Calculated properties

Within PET-MAD (a learned potential, unrelaxed), In for Si in plane 2 (site 1, with 4 Si as neighbours) at a contact of amorphous Ti0.50Si0.50 on Si, sample 1 is found to have an energy change on segregation from the bulk of -0.341 eV. substitutional S at Ge site 15, coordinated by 5 Ti, 2 Ge and 2 Si, on the film side of the a-Ti0.50(Si,Ge)0.50/Si0.5Ge0.5 interface (wide sample 4) was studied in PET-MAD (a learned potential, unrelaxed), where its energy change on segregation from the bulk equals -1.79 eV.